Calculated properties

[harmonic transition-state theory on RPBE//rev-vdW-DF2] reaction MoCp(CO)2(NO)* → MoCp(CO)2* + NO* on Mo(110) (remark: an earlier saddle may be higher; it probably has a faster way to split): lg(k_fwd/s⁻¹) at 200 °C = 7.0, lg(k_fwd/s⁻¹) at 300 °C = 8.0, lg(k_fwd/s⁻¹) at 400 °C = 8.7, log10(k_rev/s⁻¹) at 300 °C, per site at unit coverages = 3.6, log10 of the reaction probability per incident gas molecule at 300 °C = 0.0
[r²SCAN on r²SCAN+rVV10 geometries] clean (0001) surface of ruthenium, surface Ru atom (bonded to 9 Ru, and to C and Si of the adsorbate; 0.2 Å above the adsorbate-free surface's top heavy atom) beside reacted SiMe3F (split into C2H6FSi (on Ru) and CH3 (on Ru)), adsorption density 0.99 nm⁻² (remark: other products may be lower): net Bader charge of the ruthenium atom in the ground state = -0.15 e, Q_Bader of Ru (final state, incl. core-hole charge) = -0.43 e
[RPBE//rev-vdW-DF2] PF3 overlayer on NiSi(010) (mixed Ni/Si termination, b < a < c), A = 1.16 nm² (remark: not checked against measurements; the surface itself rearranges): average chemisorption or physisorption energy per adsorbate at 4.3 per nm², negative if bound = -0.33 eV, average chemisorption or physisorption energy per adsorbate at 5.2 per nm², negative if bound = -0.19 eV
[LAK on r²SCAN geometries] amorphous In2O3, In atom (bonded to 5 O; 3.91 Å from the defect) at an O vacancy holding one H (charge +1; as H on metal; the missing O was bonded to 3 In; nearest metals In at 2.1 Å, In at 2.3 Å, In at 3.1 Å, In at 3.7 Å and In at 3.9 Å) (remark: such values missed their lab check, which had only other elements; a learned potential made the glass; includes a lasting rearrangement of the glass): QCC C_Q for In-115 = -219 MHz
[r²SCAN+rVV10] TiO2(101) (anatase, initially bare) after HF adsorption to a surface coverage of 0.9 per square nanometer, cell area 1.16 nm² (remark: from a provisional projection): mean H-O ICOHP for added H bonded to 1 O = -9.36 eV, ICOBI bond index of the H–O bonds, averaged over added H with O coordination number 1 = 0.77
[rev-vdW-DF2] bond scission of adsorbed CH3 that gives CH2* and H* on nickel (111): r(C···H) of the scissile bond in the transition structure = 1.74 Å, abs(ν_imag) at the TS, rigid slab = 795 cm-1, net atomic Bader charges summed over the adsorbate in the transition state = -0.36 e, ZPE correction to Ea,fwd = -0.14 eV
[LAK on r²SCAN geometries] amorphous oxide with a metal composition of In:Ga:Zn = 1:3:2, nearest metal to an H on metal at interstitial H (charge -1) (remark: such values missed their lab check, which had only other elements; a learned potential made the glass; some sites include a lasting rearrangement of the glass; most sites probably have a lower form): mean magnitude of the ¹¹⁵In quadrupolar coupling constant C_Q over 4 sites where that atom is In = 257 MHz, lowest absolute value of C_Q(¹¹⁵In) across 4 sites occupied by indium = 79 MHz, upper end of the range of ¹¹⁵In C_Q magnitudes at 4 indium sites = 377 MHz, ¹¹⁵In NQCC (C_Q) magnitude scatter (1σ, N = 4 In sites) = 129 MHz
[r²SCAN] wurtzite AlN with La on 25% of the cation sites, with the dopants confined to every second basal plane, stress-free, Al36La12N48 cell: piezoelectrically stiffened longitudinal sound velocity along the c axis = 7.84 km s⁻¹
[HSE06 on r²SCAN geometries] low-density amorphous InGaZnO4 (5.53 g/cm³), O atom (bonded to 2 In and 1 Ga at 1.83 to 2.14 Å), quenched, defect-free, sample ID 5 (remark: such values missed their lab check; a learned potential made the glass): electric quadrupole coupling constant C_Q of the O-17 nucleus = 3.96 MHz
[LAK + defect scattering theory] Pd2Al3 (P-3m1), interstitial C (remark: not checked against measurements): orientationally averaged specific residual resistivity (dilute limit) = 33.4 μΩ cm per at.%
[a mean-field microkinetic model on rev-vdW-DF2 (worse than guessing on published processes)] thermal TiSi2 ALD with TiCl4 as the precursor followed by SiH4 and then H2 as co-reactants on the Si-terminated (111) face of C54 TiSi2, doses: 10 Pa for 2 s then 100 Pa for 10 s then 100 Pa for 10 s, with 5 s purges (remark: this model missed its lab check; some by-products' volatility is assumed; saturation is unsure, as dense layers rebuild the surface; rests on which adsorbates are assumed to crowd each other): minimum temperature of the ALD window, scanned from 50 to 400 °C = 250 °C, upper temperature limit of the ALD window (scanned from 50 to 400 °C) = 400 °C
[r²SCAN] wurtzite GaN (P63mc), Tc on Ga's site, net spin 1 μB at charge +1 and 0 μB at charge 0 (remark: such barriers missed their lab check, and real ones can be far lower): classical activation energy for electron capture at charge +1, from the CC diagram = 0.00 eV, electron capture barrier from Marcus theory (initial charge state +1) = 0.00 eV, Marcus activation energy for hole capture by the defect in charge state 0 = 1.32 eV